First-principles data

Crystal, Space group, System, Functional, Remark, Adsorption energy of CO in the RPA [eV]
Ag2Au7Al3O6, "C2/m, No. 12", "(001) facet, sites: 2", "RPA, on RPBE's structures", -, -2.76
BaAg2Au3, "P6/mmm, No. 191", "(10-11) facet, sites: 2", "RPA, on RPBE's structures", relaxed again to an a axis 6% longer than its try's, -0.09
Mg2HfS4, "Cmmm, No. 65", "(201) facet, sites: 1", the study of adsorption in the RPA (on RPBE's orbitals and r2SCAN+rVV10's structures), -, -0.42
TiSiAs, "P4/nmm, No. 129", "(001) facet, sites: 1", "RPA, on RPBE's structures", -, -0.20
ScRh5, "Cmmm, No. 65", (131) facet, "RPA, on RPBE's structures", -, -1.79
Ni2Pd4Cu3In3, P-1, "(001) surface, sites: 2", "RPA, on RPBE's structures", -, -1.34
Ru2TiAl, "I4/mmm, No. 139", (001) facet, "RPA, on RPBE's structures", -, -1.72
HgAl2S4, I-4, "(100) surface, sites: 1", the study of adsorption in the RPA (on RPBE's orbitals and r2SCAN+rVV10's structures), -, -0.57